First-principles data

At the PBEsol level, the (001) surface of CaMgO4 (P21/c) (10.3 Å film) shows an EA of 1.5 eV.